Computed values

Within AM05, PdSe2 (Pa-3) is found to have a N(E) within ~0.4 eV of E_F of 0.567 states/eV per atom.